compound & symmetry & case & method & remark & result & lab value \\
\hline
zincblende CdSe (1 1 0) surface & No. 216 & 11.0-Å-thick slab & HSE06@PBE & - & calculated minimum direct energy gap 1.960 eV & bulk CdSe (zincblende, F-43m): band gap 1.67 eV \\
SnSi₃O₈ & No. 65 & neutral Si vacancy (site 2 of 2), 24-atom host supercell & DFT-r2SCAN & - & average nearest-neighbor outward relaxation at the defect site 0.135 Å; max. displacement of host atoms 0.159 Å & - \\
MgLa2TiO6 & P21/c & (010) surface, 5.7 Å film & DFT (LDA) & - & electron affinity χ 2.26 eV & - \\
GaP & P3m1 & C substituting for P, 1 in 18 & DFT-PBE & - & length of lattice vector a 3.845 Å; lattice constant c 6.335 Å; mean distance between the dopant and its 4 nearest neighbours 2.044 Å; change in cell volume per atom -2.770 % & - \\
LuInAsCl & - & neutral Cl vacancy in a sheet, 36-atom host supercell & DFT-PBEsol & doubtful & electron affinity χ 3.39 eV & - \\
1T-HfS2 & P-3m1 & sheet, 1 layer & PBE+D3(BJ) & - & cleaving energy 0.39 J m-2 & - \\
cesium scandium thallium chloride Cs₂ScTlCl₆ & No. 225 & - & rSCAN & doubtful: it includes the strain energy of another functional's geometry & formation energy from the elements -2.17 eV/atom & - \\
copper selenide CuSe₂ & No. 205 & Se-site S, S doping level: 12.5% & DFT-PBE & doubtful & change in cell volume per atom -1.938 % & - \\
intermetallic CoNiAl & No. 156 & - & MACE-MPA-0 (machine-learned potential) & - & lowest zone-centre optic mode frequency (negative when imaginary) 111.5 cm^-1 & - \\
MgZn & Pmmn & - & PET-OMat-S (machine-learned potential) & - & formation energy from the elements -0.01 eV/atom & MgZn (phase not stated): formation enthalpy -17.6 kJ/mol \\
NiO & Fm-3m & (110) surface, 7.4 Å film & DFT-PBE & not the ground state; doubtful & specific surface energy 0.72 J m-2 & - \\
sodium chromium oxide NaCrO₂ & No. 12 & neutral interstitial O, 32-atom host supercell & rSCAN & - & total magnetic moment per cell 0.000 Bohr magnetons; largest local magnetic moment (spin contribution) 2.810 Bohr magnetons & - \\
rhodium nickel arsenide RhNiAs & No. 129 & - & DFT-PBE & - & N(E) within ~0.2 eV of E_F 0.162 states/eV per atom & - \\
intermetallic CoNi₂Al₂ & No. 44 & - & SevenNet-0 (machine-learned potential) & doubtful: it relaxed to a cell whose proportions differ from the given one's by over 8% & formation energy from the elements -0.32 eV/atom & - \\
ZrTiO4 & I41/a & (001) surface, 10.4 Å film & DFT (LDA) & - & specific surface energy 1.45 J m-2 & - \\
cobalt palladium germanide CoPdGe & No. 129 & (1 0 0) facet, 7.1-Å-thick slab & optB88-vdW & doubtful: it includes the strain energy of another functional's geometry & specific surface energy 1.75 J m-2 & - \\
CdZnP₂S₆ & No. 5 & - & PBE0@PBE & - & calculated largest gap near E_F 3.780 eV; calculated HOMO-LUMO energy gap ΔE_HL 3.780 eV & - \\
Cu₆BrCl₅ & No. 157 & - & GFN1-xTB (tight binding) & - & longitudinal sound speed in the polycrystalline material 4.249 km s⁻¹; transverse sound velocity v_t of the polycrystalline aggregate 1.725 km s⁻¹; elastic Debye temperature θ_D 209.3 K & - \\
platinum boride Pt₂B & No. 194 & (101̄0) facet, 5.1-Å-thick slab & DFT-PBE & - & vacuum work function 5.62 eV & - \\
InGa₃P₂As₂ & No. 42 & - & SevenNet-0 (machine-learned potential) & - & bulk modulus B_0 65 GPa & - \\
CaF2 & Fm-3m & (111) surface, 15.9 Å film & HSE06@PBE & - & electron affinity χ 1.17 eV & - \\
lautite (CuAsS) & No. 62 & As-site Sb, on 1 of 8 sublattice sites & DFT-PBE & - & length of lattice vector a 11.51 Å; length of lattice vector b 3.857 Å; lattice constant c 5.501 Å; mean distance between the dopant and its 4 nearest neighbours 2.613 Å; change in cell volume per atom 1.910 % & - \\
intermetallic CrAu₃ (1 1 1) surface & No. 221 & 9.3-Å-thick slab & DFT-r2SCAN & - & spin polarization near the Fermi level 10.94 %; largest local magnetic moment (spin contribution) 4.083 Bohr magnetons & - \\
SnSi5Ge6 & C2 & Ga substituting for Sn, 1 in 4 & DFT-r2SCAN & doubtful & substitution energy -0.21 eV & - \\
Ga3Sn & Cm & Zn substituting for Ga (site 1 of 3), 1 in 24 & DFT-r2SCAN & doubtful: it includes the strain energy of another functional's geometry & substitution energy 0.02 eV & - \\
RuIr & P4/mmm & - & DFT-PBE & - & volumetric mass density 17.23 g cm⁻³; mean nearest-neighbor separation 2.712 Å; average distance from Ir to its 12 nearest neighbors 2.714 Å; average distance from Ru to its 12 nearest neighbors 2.714 Å & - \\
gallium aluminum antimonide GaAlSb₂ & No. 156 & (112̄0) facet, 4.4-Å-thick slab & DFT-PBEsol & - & electron affinity χ 3.84 eV & - \\
ScIn3Si4O14 & C2 & - & DFT-PBEsol & - & formation energy from the elements -2.58 eV/atom & - \\
PbCdTe2 & R3m & - & PET-OMat-S+D3(BJ) (machine-learned potential) & - & formation energy from the elements -0.14 eV/atom & - \\
Bi₄Sb₂Te₉ & - & 2D sheet & DFT-r2SCAN & - & electron affinity χ 4.36 eV & - \\
intermetallic TaWCo₆ & No. 123 & -3.6% biaxial strain in the (001) plane & DFT-PBEsol & - & N(E) within ~0.4 eV of E_F 0.891 states/eV per atom & - \\
InSbSe₃ & No. 12 & - & DFT-HSE06 & - & calculated band gap E_g 0.00 eV & InSbSe3 (α, orthorhombic): band gap 1.1 eV \\